Calculated properties

formula & space group & system & measured & theory & remark & result \\
\hline
scheelite LuO4V & - & sheared by +1.5% between the [001] and [100] axes & unstrained LuO4V (I41/amd): band gap = 3.8 eV (single crystal) & HSE06 & - & theoretical smallest direct gap 4.136 eV \\
Au2NbZn & Fm-3m, No. 225 & - & - & GGA-PBEsol & without LO-TO splitting & highest optical phonon frequency at Γ 141 1/cm \\